## CsK2Au3Sb2 (R-3m)
PET-OMat-S (machine-learned potential) results
cell volume per atom: 33.9 A^3/atom

## aluminum tungsten oxide (Al₂W₂O₇) (C2/m)
r2SCAN results
remark: doubtful
cell volume per atom: 11.1 A^3/atom